intermetallic Y4ScRh5 (space group P4/mmm)
functional: r2SCAN
product of resistivity and electron mean free path along the least favourable axis: 17.2 ×10⁻¹⁶ Ω m²

NbPdGa (space group I4mm)
functional: r2SCAN
product of resistivity and electron mean free path along the least favourable axis: 24.2 ×10⁻¹⁶ Ω m²

MgNi2Zn (space group I4/mmm)
functional: r2SCAN
product of resistivity and electron mean free path along the least favourable axis: 16.0 ×10⁻¹⁶ Ω m²

Sc4BiTeSe2 (space group P2/m)
functional: r2SCAN
product of resistivity and electron mean free path along the least favourable axis: 36.1 ×10⁻¹⁶ Ω m²